crystal & system & functional & remark & ΔE_ads, reactive, from the gas phase (exothermic < 0) [eV] \\
\hline
XeF2 on mono-Cl-terminated Si(100)-(2×1), both dimer atoms carrying one Cl each & coverage 0.85 per nm², reacted: split into Xe (unbound) and 2 × F (on Si), 2 Xe-F bonds opened & RPBE-D3//r2SCAN+rVV10 & not checked against measurements; other products may be lower & -5.49 \\
EtI adsorbed on bare W(110) & coverage 0.88 per nm², reacted: split into C2H5 (on W) and I (on W), 1 I-C bond opened & rev-vdW-DF2 & the same calculation in r2SCAN+rVV10 missed its lab check; other products may be lower & -3.23 \\
SiCl4 adsorbed on Pt(111)-(2×2)-O with 0.25 ML O in fcc hollows & coverage 0.94 per nm², reacted: split into SiCl3 (on O and Pt) and Cl (on Pt), 1 Si-Cl bond opened & r2SCAN+rVV10 & not checked against measurements; other products may be lower & -1.81 \\
PCl3 on the bare ruthenium (0001) surface & coverage 0.99 per nm², reacted: split into P (on Ru) and 3 × Cl (on Ru), 3 P-Cl bonds opened & vdW-DF2 & the same calculation in r2SCAN+rVV10 missed its lab check; other products may be lower & -5.49 \\
SiMe3Cl adsorbed on amorphous InGaZnO4 with 6.9 OH per nm² & coverage 0.86 per nm², reacted: split into SiC3H9 (on O) and Cl (on In), 1 Si-Cl bond opened & r2SCAN+rVV10 & not checked against measurements; one small patch, and a learned potential made the glass; the surface is metastable, as it has a lower form; other products may be lower & -1.83 \\
fluorinated α-Al2O3(0001) (15.3 bridging F/nm²) with adsorbed NH & coverage 0.73 per nm², reacted: NHF (with F from the surface, on Al) & RPBE-D3//r2SCAN+rVV10 & not checked against measurements; other products may be lower & -0.49 \\
SiH(NMe2)3 adsorbed on dried amorphous SiO2, with strained, exposed Si and 1.4 free OH per nm² & coverage 0.69 per nm², reacted: split into SiC4H13N2 (on O) and C2H6N (on Si), 1 Si-N bond opened & r2SCAN+rVV10 & this method missed its lab check; one small patch, and a learned potential made the glass; the surface is metastable, as it has a lower form; other products may be lower & -3.77 \\
GaMe3 adsorbed on fluorinated bixbyite In2O3(111), with 10.1 F per nm² & coverage 0.56 per nm², reacted: split into GaC2H6 (on F) and CH3 (on In), 1 Ga-C bond opened & RPBE-D3//r2SCAN+rVV10 & not checked against measurements; one of several forms of this termination; other products may be lower & -2.03 \\
Si(nPr)Cl3 adsorbed on hydroxylated monoclinic HfO2(-111), with 2.3 terminal OH and 2.3 bridging OH per nm² & coverage 0.76 per nm², reacted: split into SiC3H7Cl2 (on Hf and O) and Cl (on Hf), 1 Si-Cl bond opened & HSE06-D3//r2SCAN+rVV10 & not checked against measurements; other products may be lower & -2.79 \\
ZrCl4 adsorbed on bare rutile TiO2(110) & coverage 0.87 per nm², reacted: split into ZrCl3 (on O and Ti) and Cl (on Ti), 1 Zr-Cl bond opened & ωB97M-V//r2SCAN+rVV10 & not checked against measurements; depends on the slab's thickness; other products may be lower & -3.28 \\
acetylacetone (enol) adsorbed on Si0.5Ge0.5(100), with OH on each dimer's Si and H on its Ge, on alternate sides of the row & coverage 0.82 per nm², reacted: 1 of its O on 1 Si, 1 of its C on 1 Ge, inserted into a surface bond, and in the surface 1 Ge-Si bond opened & RPBE-D3//r2SCAN+rVV10 & not checked against measurements; one random arrangement of the alloy; other products may be lower & -0.58 \\
Cl2 on O-terminated TiN(111), with 1 ML O in the next-layer N sites and 1/3 of the O atoms capped by H & coverage 1.08 per nm², reacted: split into 2 × Cl (on Ti), 1 Cl-Cl bond opened & vdW-DF2 & not checked against measurements; an idealized termination; other products may be lower & -4.30 \\
BuPO3H2 adsorbed on Mo(110), with half a layer of O in threefold hollows (2×1) & coverage 0.55 per nm², reacted: split into C4H10PO3 (on Mo) and H (on O), 1 O-H bond opened & r2SCAN+rVV10 & not checked against measurements; other products may be lower & -2.72 \\
SiH3(NMe2) adsorbed on fluorinated wurtzite ZnO(10-10), with 11.9 F per nm² & coverage 0.75 per nm², reacted: split into SiC2H8N (on O) and H (on Zn), 1 Si-H bond opened & HSE06-D3//r2SCAN+rVV10 & not checked against measurements; the surface is metastable, as it has a lower form; other products may be lower & -1.38 \\
HF on monoclinic ZrO2(001) after fluorination to 7.5 bridging F per square nanometre & coverage 0.93 per nm², reacted: split into F (on Zr) and H (on O), 1 F-H bond opened & rev-vdW-DF2//r2SCAN+rVV10 & not checked against measurements & -1.31 \\
Me2AlCl on bare AlN(10-10) & coverage 1.08 per nm², reacted: split into AlCH3Cl (on Al and N) and CH3 (on Al), 1 Al-C bond opened & HSE06-D3//r2SCAN+rVV10 & not checked against measurements; counts from the monomer, though the vapour can be largely dimers; other products may be lower & -4.07 \\
H2O2 adsorbed on a bare CoSi2(111) slab with a Si-Co-Si surface trilayer & coverage 0.91 per nm², reacted: split into OH (on Si) and OH (on Co and Si), 1 O-O bond opened & rev-vdW-DF2 & not checked against measurements; other products may be lower & -5.15 \\
Sn(NMe2)4 adsorbed on bare InP(110) & coverage 0.68 per nm², reacted: split into SnC6H18N3 (on In) and C2H6N (on P), 1 Sn-N bond opened & HSE06-D3//r2SCAN+rVV10 & the same calculation in r2SCAN+rVV10 missed its lab check; other products may be lower & -2.70 \\
HCl adsorbed on bare GaAs(110) & coverage 0.74 per nm², reacted: split into Cl (on Ga) and H (on As), 1 Cl-H bond opened & RPBE-D3//r2SCAN+rVV10 & the same calculation in r2SCAN+rVV10 missed its lab check; other products may be lower & -0.90 \\
O2 on unpassivated RuAl(110) & coverage 1.00 per nm², reacted: split into 2 × O (on Al and Ru), 1 O-O bond opened & r2SCAN+rVV10 & this method missed its lab check; other products may be lower & -6.52 \\
F2 on a suspended single layer of MoS2 & coverage 0.72 per nm², reacted: split into 2 × F (on S), 1 F-F bond opened & RPBE-D3//r2SCAN+rVV10 & not checked against measurements; other products may be lower & -1.48 \\
CO2 adsorbed on an amorphous Si3N4 surface carrying 4.3 NH2 and 4.3 NH groups per nm² & coverage 0.86 per nm², reacted: CH2NO2 (with NH2 from the surface, on Si) & r2SCAN+rVV10 & not checked against measurements; one small patch, and a learned potential made the glass; the surface is metastable, as it has a lower form; other products may be lower & -0.78 \\
adsorbed NH3 on a hydroxylated rutile SnO2(110) slab with 4.7 terminal OH and 4.7 bridging OH per square nanometre & coverage 0.78 per nm², reacted: NH4 (with H from the surface, unbound) & rev-vdW-DF2//r2SCAN+rVV10 & not checked against measurements; depends on the slab's thickness; other products may be lower & -0.63 \\